- Nb$_{2}$CN [C2/m]: vdW-DF-cx near-Fermi-level density of states (DOS, window half-width ≈ 0.2 eV) 0.357 states/eV per atom
- Hf5C2N3 [I4/mmm], +2.4% uniaxial strain along [001]: PBEsol near-Fermi-level density of states (DOS, window half-width ≈ 0.2 eV) 0.242 states/eV per atom, E$_{strained}$ − E$_{unstrained}$ 10.92 meV atom⁻¹, applied uniaxial stress (σ > 0 for tension) 12.08 GPa
- Pb$_{2}$CuIn [P4/mmm]: LDA near-Fermi-level density of states (DOS, window half-width ≈ 0.2 eV) 0.398 states/eV per atom, average v$_{F}$ 10.03 10⁵ m/s
- CoPdSi2 [P21]: PW91 near-Fermi-level density of states (DOS, window half-width ≈ 0.2 eV) 0.422 states/eV per atom
- In$_{2}$Al$_{2}$NAs$_{3}$ [Pm], +1.2% uniaxial deformation along [100]: WC near-Fermi-level density of states (DOS, window half-width ≈ 0.2 eV) 0.086 states/eV per atom, E$_{strained}$ − E$_{unstrained}$ 0.558 meV atom⁻¹, applied uniaxial stress (σ > 0 for tension) 0.692 GPa
- SnSiGe2 [R3m], -1% biaxial strain in the (10-10) plane: PW91 near-Fermi-level density of states (DOS, window half-width ≈ 0.2 eV) 0.035 states/eV per atom
- LiZnAuSn [F-43m], at 3 GPa: r²SCAN+SOC near-Fermi-level density of states (DOS, window half-width ≈ 0.2 eV) 0.207 states/eV per atom, average v$_{F}$ 10.57 10⁵ m/s
- RuSi$_{2}$ [Fm$\bar{3}$m], lattice parameters set to CoSi$_{2}$ values: r2SCAN near-Fermi-level density of states (DOS, window half-width ≈ 0.2 eV) 0.579 states/eV per atom
- BaHfGeCl [R3m]: LDA near-Fermi-level density of states (DOS, window half-width ≈ 0.2 eV) 0.627 states/eV per atom, average v$_{F}$ 3.440 10⁵ m/s
- ZnAl2S4, sheet: PBE near-Fermi-level density of states (DOS, window half-width ≈ 0.2 eV) 0.158 states/eV per atom
- TaW$_{3}$Ag [Cm]: PBE near-Fermi-level density of states (DOS, window half-width ≈ 0.2 eV) 0.648 states/eV per atom
- Ba2RuNbO6 [P4/mmm], +3% biaxial strain in the (110) plane, other dimensions held: vdW-DF2 near-Fermi-level density of states (DOS, window half-width ≈ 0.2 eV) 0.301 states/eV per atom, spin polarisation near the Fermi level -39.08 %, largest local spin magnetic moment μ$_{spin}$ 0.921 Bohr magnetons, E$_{strained}$ − E$_{unstrained}$ 24.53 meV atom⁻¹, average in-plane stress (tensile positive) 8.253 GPa
- In$_{2}$BSb$_{3}$ [Imm2]: LDA (VWN) near-Fermi-level density of states (DOS, window half-width ≈ 0.2 eV) 0.076 states/eV per atom
- AuGaSeTe [P$\bar{3}$m1]: PBE+D3(BJ) near-Fermi-level density of states (DOS, window half-width ≈ 0.2 eV) 0.626 states/eV per atom
- AuGaSe$_{2}$ [P3m1]: PBE near-Fermi-level density of states (DOS, window half-width ≈ 0.2 eV) 0.300 states/eV per atom
- CuSn$_{4}$ [Ccce], -3% uniaxial deformation along [010]: PBEsol (remark: doubtful) near-Fermi-level density of states (DOS, window half-width ≈ 0.2 eV) 0.466 states/eV per atom